First-principles data

transition-state theory with Eckart tunneling on PBE0-D3(BJ)//ωB97X-D3(BJ) gives the gas-phase reaction SiBr4 + HI → SiBr3I + HBr (remark: the same calculation in ωB97M-V missed its lab check on rates) a log10 of the bimolecular rate constant in cm³/(molecule·s) at 100 °C (high-pressure limit) of -34.6, a log10 of the bimolecular rate constant in cm³/(molecule·s) at 200 °C (high-pressure limit) of -30.0, a log10 of the bimolecular rate constant in cm³/(molecule·s) at 300 °C (high-pressure limit) of -26.9 and a log10 of the bimolecular rate constant in cm³/(molecule·s) at 400 °C (high-pressure limit) of -24.7.

r²SCAN gives an interstitial N2 molecule in amorphous In-Ga-Zn oxide (In:Ga:Zn = 2:3:1) (adjacent to a void, where the charge 0 state is an N2 molecule with one N bound to In (2.53 Å) and one bound to no metal, Fermi energy at the conduction band edge, relative to gaseous N2) (remark: a learned potential made the glass; not checked against measurements; without dispersion; one site in one model) an energy of formation for charge state 0 of 1.21 eV.

transition-state theory on optB88-vdW//r2SCAN+rVV10 predicts that MoOCl4 adsorbed on hydroxylated m-ZrO2(-111) with 4.5 bridging OH/nm² (1.33 nm² supercell) (remark: not checked against measurements; includes a rearrangement of the surface) has an Arrhenius parameter Ea of molecular desorption at 250 °C of 2.10 eV, a base-10 logarithm of the rate constant for desorption of the intact molecule in s⁻¹ at 150 °C of -6.7, a base-10 logarithm of the rate constant for desorption of the intact molecule in s⁻¹ at 250 °C of -1.9, a base-10 logarithm of the rate constant for desorption of the intact molecule in s⁻¹ at 350 °C of 1.3 and a base-10 logarithm of the rate constant for desorption of the intact molecule in s⁻¹ at 450 °C of 3.6.

RPBE//rev-vdW-DF2 predicts that a (111) slab of orthorhombic TiSi (titanium monosilicide) (space group Pnma) (outer planes as cut: Ti/Si/Ti/Ti at depths of 0.0/0.1/0.4/0.7 Å, axes: 6.5 × 3.6 × 5.0 Å) (remark: not checked against measurements) has a surface formation energy (at mid-range chemical potentials) of 2.03 J/m2.

CCSD(T) with measured sublimation enthalpies and rev-vdW-DF2's formation energy of the solid gives the reaction Nb(CH3O)5(g) + Si2Cl6(g) + 1/2 H2(g) → NbSi2(s) + 5 HCHO(g) + 6 HCl(g) a reaction enthalpy at 298 K of 10.06 eV.

B2GP-PLYP-D3(BJ)//ωB97X-D3(BJ) gives the PH3⁺ + TaF5 + 2e⁻ fragmentation channel of gas-phase TaF5(PH3) under electron impact (remark: not checked against measurements) a thermochemical threshold at 0 K of 10.37 eV.

r2SCAN+rVV10 predicts that H2O adsorbed on bare bixbyite Y2O3(111) (coverage 0.52 per nm², intact) (remark: at best metastable, as a reacted form is lower in r2SCAN+rVV10) has a Bader charge on the adsorbate (net, positive for electron loss) of -0.06 e and a change in vacuum level on adsorption of -0.08 eV.

rev-vdW-DF2 predicts that the reaction CH3CHC* → CH2CHC* + H* on Al-terminated Al3Ti(110) (remark: not checked against measurements) has a reaction energy at infinite separation of the adsorbed species of 0.28 eV.

r²SCAN gives an O atom (bonded to 1 In, 1 Ga and 2 Zn; to 1 In, 1 Ga and 1 Zn without the defect; 3.66 Å from the defect) at interstitial H (charge -1; as a hydroxyl; nearest metals Zn at 2.5 Å, Zn at 2.5 Å, Zn at 3.2 Å, Ga at 3.6 Å and In at 3.6 Å) in reduced-density amorphous InGaZnO4 (ρ = 4.75 g cm⁻³) (remark: not checked against measurements; a learned potential made the glass; metals trap two of the electrons, and in HSE06 such forms are almost never as stable as charge +1; without the cell's charged background, about 0.2 eV higher per unit of positive charge; with the core hole its sign may differ) an initial-state ΔBE(O 1s) vs. the O mean in the defect-free film of -0.44 eV and an initial-state O 1s core-level shift (CLS) from the same atom's binding energy in the pristine structure of -0.35 eV.

binary-encounter-Bethe (BEB) theory on Hartree-Fock orbitals with an ωB97M-V threshold gives gaseous HNO3 (name: nitric acid) (remark: not checked against measurements) an electron energy at the peak of the ionisation cross section of 108 eV.

PBE0-D3(BJ)/SMD//B3LYP-D4 gives the aqueous cleavage of the B-F bond of [B(OH)3-F]⁻ by water (helped by HF) (3 further explicit waters, etchant at 1 mol/L, dissociative path) (remark: this method missed its lab check) a maximum Gibbs energy rise from the reactants or any minimum to a later transition state at 25 °C of 37.5 kJ mol⁻¹ and a log10 of the Eyring rate constant per bond (s⁻¹) at 25 °C and 1 M etchant of 6.2.

r2SCAN+rVV10//rev-vdW-DF2 gives the reaction CH3CH2C* → CH3CHC* + H* on Ru(0001) (remark: not checked against measurements) a reaction energy at infinite separation of the adsorbed species of -0.27 eV.

LAK with a full core hole on r2SCAN geometries gives an O atom (neighbours In at 2.07 Å (which has 6 O), In at 2.24 Å (6 O), In at 2.25 Å (6 O), In at 2.28 Å (6 O)) in In2O3 in the amorphous phase (pristine, quenched model 4, 1 eV broadening, energies calibrated against the measured ZnO peak) (remark: not checked against measurements; a learned potential made the glass) a cross section at the 1st of 3 maxima in the O K-edge NEXAFS spectrum of 1.16 Mb, an absolute height of the 2nd of 3 peaks in the oxygen K-edge absorption spectrum of 0.73 Mb and a σ_abs at the 3rd of 3 O K-edge peaks of 0.38 Mb.

PBEsol on r2SCAN geometries gives the coherent twin boundary on (10-12) in Zn (space group P63/mmc) (remark: not checked against measurements) a planar fault energy of 163 mJ/m².

rev-vdW-DF2//r2SCAN+rVV10 predicts that the reaction Ta(NMe2)5 → Ta(NMe2)4* + NMe2* (Ta(NMe2)5 = pentakis(dimethylamido)tantalum) at a full inhibitor layer of acetylacetone (enol) (bound by Hacac → C5H7O2* + ½ H2; 2.7 per nm²) on Cu (111), bare (1.48 nm² supercell) (remark: not checked against measurements; an unconfirmed saddle; the inhibitors move aside, over an unknown barrier) has a transition-state energy relative to the separated reactants of 1.73 eV, a ΔE‡ (from the adsorbed state) of 2.31 eV and a shift of the transition-state energy by the inhibitor, inhibited less uninhibited surface, each at its best site of 1.37 eV.

transition-state theory on HSE06-D3(BJ)//r2SCAN+rVV10 predicts that tetrakis(dimethylamido)hafnium adsorbed on a full inhibitor layer of trimethoxy(phenyl)silane (bound by SiPh(OMe)3 + H* → SiC8H11O2* + CH4O; 2.5 per nm²) on amorphous HfO2 with 6.7 OH per nm² (1.19 nm² cell) (remark: not checked against measurements; one patch of a glass that a learned potential made; with estimated vibrations) has an Arrhenius parameter Ea of molecular desorption at 250 °C of 0.76 eV, a base-10 logarithm of the rate constant for desorption of the intact molecule in s⁻¹ at 150 °C of 10.0, a base-10 logarithm of the rate constant for desorption of the intact molecule in s⁻¹ at 250 °C of 11.7 and a base-10 logarithm of the rate constant for desorption of the intact molecule in s⁻¹ at 350 °C of 12.9.